At the LAK on r²SCAN geometries level, a Zn atom (bonded to 4 O; 3.18 Å from the defect) at interstitial H (charge -1; as a hydroxyl; nearest metals Zn at 2.2 Å, Zn at 2.4 Å, Zn at 2.4 Å, Zn at 2.4 Å and Zn at 2.4 Å) in In-Zn-O in the amorphous phase (In:Zn at. ratio 1:3) (remark: such values missed their lab check; a learned potential made the glass; it may ionize in a larger cell; metals trap two of the electrons, and in HSE06 such forms are almost never as stable as charge +1) shows a ⁶⁷Zn quadrupole coupling constant (C_Q) of 11.1 MHz. According to HSE06 on r²SCAN geometries, a Zn atom (bonded to 4 O; 2.69 Å from the defect) at an O vacancy (charge 0; the missing O was bonded to 2 In and 1 Zn; nearest metals Zn at 1.7 Å, In at 1.8 Å, In at 2.2 Å, Zn at 2.7 Å and Zn at 3.1 Å) in amorphous InGaZnO4 (remark: such values missed their lab check; a learned potential made the glass) has a ⁶⁷Zn quadrupole coupling constant (C_Q) of 24.8 MHz. According to r2SCAN, a Zn atom (bonded to 4 O; 3.69 Å from the defect) at interstitial H (charge -1; as a hydroxyl; nearest metals Zn at 2.6 Å, In at 2.7 Å, In at 2.7 Å, Zn at 2.9 Å and In at 2.9 Å) in amorphous In-Ga-Zn oxide (In:Ga:Zn = 2:1:2) (remark: such values missed their lab check; a learned potential made the glass; it may ionize in a larger cell; metals trap two of the electrons, and in HSE06 such forms are almost never as stable as charge +1) has a ⁶⁷Zn quadrupole coupling constant (C_Q) of -21.7 MHz and an EFG asymmetry parameter η of 0.33. At the r2SCAN level, a Zn atom (with a share of the trapped electrons; neighbours O at 1.93 and 1.98 Å; nearest metal Zn at 2.53 Å; 1.45 Å from the defect) at an O vacancy (charge 0; the missing O was bonded to 4 Zn; nearest metals Zn at 1.5 Å, Zn at 1.7 Å, Zn at 2.0 Å, Zn at 2.1 Å and Zn at 2.8 Å) in amorphous Ga-Zn oxide (Ga:Zn = 1:5) (remark: such values missed their lab check; a learned potential made the glass) shows a ⁶⁷Zn quadrupole coupling constant (C_Q) of 35.4 MHz and an EFG asymmetry parameter η of 0.27. At the r2SCAN level, a Zn atom (bonded to 4 O at 1.94 to 2.03 Å) in a-In–Ga–Zn–O with cation ratio In:Ga:Zn = 5:1:3 (defect-free, melt-quenched sample 3) (remark: such values missed their lab check; a learned potential made the glass) shows a ⁶⁷Zn quadrupole coupling constant (C_Q) of 20.9 MHz and an EFG asymmetry parameter η of 0.20. According to r2SCAN, a Zn atom (bonded to 5 O at 1.99 to 2.22 Å) in In-Zn-O in the amorphous phase (In:Zn at. ratio 2:1) (defect-free, melt-quenched sample 1) (remark: such values missed their lab check; a learned potential made the glass) has a ⁶⁷Zn quadrupole coupling constant (C_Q) of 10.0 MHz and an EFG asymmetry parameter η of 0.36. At the HSE06 on r²SCAN geometries level, a Zn atom (bonded to 3 O and 1 H; to 4 O without the defect; 1.85 Å from the defect) at an O vacancy holding two H (charge +2; as one H on metal and a hydroxyl; the missing O was bonded to 1 In, 1 Ga and 2 Zn; nearest metals Ga at 1.9 Å, Zn at 2.0 Å, Zn at 2.2 Å, In at 3.1 Å and Ga at 3.5 Å) in amorphous In-Ga-Zn oxide (In:Ga:Zn = 1:3:6) (remark: such values missed their lab check; a learned potential made the glass) shows a ⁶⁷Zn quadrupole coupling constant (C_Q) of -28.0 MHz. According to r2SCAN, a Zn atom (bonded to 5 O at 1.95 to 2.18 Å) in Ga-Zn-O in the amorphous phase (Ga:Zn at. ratio 5:1) (defect-free, melt-quenched sample 1) (remark: such values missed their lab check; a learned potential made the glass) has a ⁶⁷Zn quadrupole coupling constant (C_Q) of 21.2 MHz and an EFG asymmetry parameter η of 0.49.